First-principles data

A surface Ti atom (bonded to 8 Si, and to O of the adsorbate; 0.2 Å above the adsorbate-free surface's top heavy atom) beside intact adsorbed MoOCl4 on TiSi<sub>2</sub>(001) (Strukturbericht C54, clean surface) (areal coverage of 0.64 per square nanometer) was studied in r2SCAN+rVV10 (remark: the thin slab distorts; the surface is metastable, as it has a lower form; partly dissociated, with a bond stretched by over 18%; at best metastable, as a reacted form is lower), where its shortest Ti–Si bond length equals 2.62 angstrom, its maximum bond distance r<sub>max</sub>(Ti–Si) equals 2.87 angstrom and its length of the Ti-O bond to the adsorbed species equals 1.77 angstrom.